Simulation summary

low-density a-InGaZnO4 model with ρ = 5.24 g·cm⁻³, O atom (bonded to 2 In and 1 Zn; to 3 In and 1 Zn without the defect; 2.68 Å from the defect) at interstitial H (charge -1; as H on metal; nearest metals In at 1.8 Å, In at 1.9 Å, Zn at 2.8 Å, Zn at 3.0 Å and Zn at 3.3 Å) by HSE06 on r²SCAN geometries (remark: such values missed their lab check; a learned potential made the glass; usually not the lowest form at this charge; includes a lasting rearrangement of the glass) => C_Q (e²qQ/h) of ¹⁷O 3.10 MHz
a-In–Ga–Zn–O with cation ratio In:Ga:Zn = 4:2:3, O atom (bonded to 1 In and 2 Zn; to 1 In and 3 Zn without the defect; 3.32 Å from the defect) at an O vacancy (charge +2; the missing O was bonded to 1 In, 1 Ga and 1 Zn; nearest metals Zn at 2.0 Å, Ga at 2.5 Å, In at 2.5 Å, Zn at 3.2 Å and Ga at 3.6 Å) by LAK on r²SCAN geometries (remark: such values missed their lab check; a learned potential made the glass; the sign means little, as η is near 1) => C_Q (e²qQ/h) of ¹⁷O -3.57 MHz
a-In–Ga–Zn–O with cation ratio In:Ga:Zn = 1:4:1, O atom (bonded to 1 In and 2 Ga at 1.87 to 2.02 Å), quenched sample no. 1, free of defects by r²SCAN with semicore states (remark: such values missed their lab check; a learned potential made the glass) => C_Q (e²qQ/h) of ¹⁷O 7.10 MHz
amorphous Ga-Zn-O with Ga:Zn = 1:1, O atom (bonded to 2 Ga and 1 Zn; 2.84 Å from the defect) at an O vacancy holding one H (charge -1; as H on metal; the missing O was bonded to 3 Ga; nearest metals Ga at 1.8 Å, Ga at 1.9 Å, Ga at 2.3 Å, Zn at 3.1 Å and Zn at 3.2 Å) by LAK on r²SCAN geometries (remark: such values missed their lab check; a learned potential made the glass; metals trap two of the electrons, and in HSE06 such forms are almost never as stable as charge +1) => C_Q (e²qQ/h) of ¹⁷O 5.45 MHz
a-In–Ga–Zn–O with cation ratio In:Ga:Zn = 2:1:3, O atom (bonded to 1 In and 3 Zn; 3.01 Å from the defect) at interstitial H (charge -1; as a hydroxyl; nearest metals Zn at 2.5 Å, Zn at 2.6 Å, In at 2.7 Å, In at 2.9 Å and Zn at 2.9 Å) by r2SCAN (remark: such values missed their lab check; a learned potential made the glass; it may ionize in a larger cell; metals trap two of the electrons, and in HSE06 such forms are almost never as stable as charge +1) => C_Q (e²qQ/h) of ¹⁷O 3.84 MHz, quadrupolar asymmetry 0.73
a-In–Ga–Zn–O with cation ratio In:Ga:Zn = 2:1:1, O atom (bonded to 3 In and 1 Zn at 2.01 to 2.21 Å), quenched sample no. 3, free of defects by r²SCAN with semicore states (remark: such values missed their lab check; a learned potential made the glass) => C_Q (e²qQ/h) of ¹⁷O 4.27 MHz
amorphous In-Ga-Zn oxide (In:Ga:Zn = 5:1:3), O atom (bonded to 4 In; 2.50 Å from the defect) at an O vacancy (charge +2; the missing O was bonded to 2 In and 2 Zn; nearest metals In at 2.4 Å, Zn at 2.5 Å, Zn at 2.5 Å, In at 2.7 Å and Zn at 3.0 Å) by r2SCAN (remark: such values missed their lab check; a learned potential made the glass) => C_Q (e²qQ/h) of ¹⁷O 3.82 MHz, quadrupolar asymmetry 0.22
amorphous In-Zn-O with In:Zn = 1:1, O atom (bonded to 3 In and 1 Zn; 3.19 Å from the defect) at an O vacancy (charge +2; the missing O was bonded to 3 In and 1 Zn; nearest metals Zn at 2.1 Å, In at 2.4 Å, In at 2.6 Å, In at 2.7 Å and Zn at 2.8 Å) by HSE06 on r²SCAN geometries (remark: such values missed their lab check; a learned potential made the glass) => C_Q (e²qQ/h) of ¹⁷O -2.79 MHz